HSE gives Ru on Al's site in wurtzite AlN (P63mc) (charge -1, spin 1, about C3v symmetry, nucleus: Ru with 4 N at 2.11 to 2.13 Å, part of the defect and with the most spin) (remark: not checked against measurements; the ground state is unsure) a ¹⁰¹Ru nuclear quadrupole coupling constant e²qQ/h of 188 MHz and an electric field gradient asymmetry parameter of 0.00.